Simulation summary

VSe in Cmcm, Mo_V, substitution level 1/16 by LDA (remark: doubtful: it includes the strain energy of another functional's geometry) => substitution energy 1.20 eV
Pt4Pd3 in Immm, (1 0 0) surface, 5.5 Å slab by HSE06 => calculated band gap 0.00 eV
CaInVF6 in P312, neutral F vacancy, 27-atom cell by PBEsol => largest shift of a host atom 0.631 Å
zinc-blende HgS, Ge_Hg, substitution level 1/16 by SevenNet-0+D3(BJ) (machine-learned potential) => substitution energy -0.31 eV
In4NPAs2 in Pmm2, Si substituting for P, 1 in 4 by HSE06 => calculated gap between filled and empty levels 0.000 eV
Rb2NiS2 in Immm, (0 1 0) surface, 10.7 Å slab by HSE06 => ionization potential 4.46 eV
Cs2NaLiTeSe in I212121 by HSE06 => calculated band gap 3.13 eV
UGe3 in Pm-3m, (1 1 1) surface, 7.2 Å slab by r2SCAN+SOC => density of states within about 0.2 eV of the Fermi level 1.631 states/eV per atom
Mo2RhCo in P4/mmm by BLYP => density of states within about 0.4 eV of the Fermi level 0.764 states/eV per atom
Li8TeSe3O16 in P2 by PBEsol => volume 10.1 Å³/atom
ordered Y2Si1.5Ge1.5 in Cm by vdW-DF-cx => density of states within about 0.4 eV of the Fermi level 0.357 states/eV per atom
YPSe4, Sb substituting for P in a sheet, 1 in 6 by r²SCAN => electron affinity 4.62 eV
Mg2Sc2MnS6 in C2/m, (1 1 0) surface, 10.4 Å slab by HSE06 => calculated band gap 2.51 eV
LuH2O2Cl in P21/m, (0 1 0) surface, 6.9 Å slab by r2SCAN+D3(BJ)+SOC => ionization potential 7.52 eV
Te4O9 in R-3 by HSE06 => calculated widest gap near the Fermi level 3.572 eV, calculated gap between filled and empty levels 3.572 eV
Rb2Ni3S4 in Fmmm, neutral V_S, 36-atom host supercell, chemical potentials taken from the elemental phases by PBEsol => formation energy 2.23 eV
InTaO4 in Cmmm, (1 0 0) surface, 16.9 Å slab by LDA => ionization potential 7.07 eV
CdSnSiO5 in C2/c, In_Si, substitution level 1/4 by r²SCAN => net spin moment of the cell 1 μB, largest spin moment on one atom 0.270 μB
ordered Cd0.5Hg0.5S, (100)-oriented slab, t_film ≈ 10 Å, surface ∥ parent {110}_cubic, outermost S → Te by HSE06 => electron affinity 3.94 eV
B2 LuCd by rev-vdW-DF2 (remark: doubtful: it includes the strain energy of another functional's geometry) => formation energy -0.27 eV/atom
Zr3Al2 in P42/mnm, (1 0 0) surface, 11.4 Å slab by HSE06 => calculated band gap 0.00 eV [experiment: bulk Zr3Al2 (P42/mnm): band gap 0 eV (metallic, no gap)]
Be2SnSiP4 in I-4, (100) surface, 13.1 Å film by r²SCAN => ionization potential 5.15 eV
Al2MnWO8 in Cmmm by HISS => electron effective mass 0.56 m_e
TaW3Se6Te2 in P3m1, Cl substituting for Se (site 6 of 6), 1 in 18 by r2SCAN+D3(BJ) => lattice constant a 3.395 Å, lattice constant c 26.45 Å, mean distance from the doped site to its 3 nearest neighbours 2.520 Å, change in volume per atom -0.312 %